Calculations on HfTiAl6 [P4/mmm] with DFT-PBEsol yield an elastic constant C33 of 187.8 GPa, an elastic constant C44 of 80.31 GPa, a ν_VRH of 0.238, a longitudinal sound velocity vl (polycrystalline) of 6.380 km/s, a transverse elastic wave velocity in the polycrystal of 3.740 km/s and a Debye temperature from elastic wave velocities of 489.7 K.
Calculations on YZn₅Sb [P4/mmm] with hybrid DFT (HSE06) yield an elastic constant C33 of 116.1 GPa, an elastic constant C44 of 32.99 GPa, a ν_VRH of 0.275, a longitudinal sound velocity vl (polycrystalline) of 3.990 km/s, a transverse elastic wave velocity in the polycrystal of 2.224 km/s and a Debye temperature from elastic wave velocities of 268.2 K.
Calculations on Li₂AuCuTe₂ [P-6m2] with DFT-PBEsol yield an elastic constant C33 of 32.07 GPa, an elastic constant C44 of 2.97 GPa and a ν_VRH of 0.415.
Calculations on MgAl₂Se₄ [I-4] with Hartree-Fock yield an elastic constant C33 of 61.53 GPa, an elastic constant C44 of 35.12 GPa, a ν_VRH of 0.244, a longitudinal sound velocity vl (polycrystalline) of 4.593 km/s, a transverse elastic wave velocity in the polycrystal of 2.671 km/s and a Debye temperature from elastic wave velocities of 292.8 K.